First-principles data

silicon ditelluride (space group I-4) / r²SCAN / volume per atom: 49 Å^3/atom
Ta3Co2OsN (space group Fd-3m), (110)-oriented surface / r²SCAN / surface energy: 2.9 J/m2
LiLa3SnTe3 (space group P21/m), element: Li / r2SCAN, harmonic / RMS displacement of Li along one axis at 298 K (r2SCAN): 0.280 Å
Hf4C3O (space group Pm-3m) / r²SCAN / heat of formation: -1.5 eV/atom
orthorhombic perovskite lanthanum scandate, (100)-oriented surface / r²SCAN / ionization energy: 5.8 eV
GdAg7NbV7O8F32 (space group P1) / r²SCAN (remark: the magnetic order is undecided) / max. atomic moment: 6.85 Bohr magnetons / magnetic polarization J: 0.13 T / absolute spin polarisation at the Fermi level: 16 % / min(E_non-FM) − E_FM: -0.1 meV per magnetic atom
Mg9In14GeS32 (space group P1) / HSE06 / calculated band gap: 1.1 eV
CsSc2Si2Te2 (space group P-3m1), (10-10)-oriented surface / r²SCAN / surface energy: 0.3 J/m2
Rb2Cu2TeS (space group Pmmn), (001)-oriented surface / r²SCAN / ionization energy: 3.4 eV
ammonium copper trifluoride (space group I4/mcm) / r²SCAN / volume per atom: 7 Å^3/atom
Ru2ZnSn (space group P4/mmm), (110) surface / RPBE / H adsorption energy (RPBE): -0.48 eV / E_ads of OH (RPBE): 0.15 eV / RPBE adsorption energy difference ΔE_H − ΔE_OH: -0.63 eV
Li5Al3Se6Br2 (space group I-43m) / r2SCAN+rVV10 / volume per atom: 23 Å^3/atom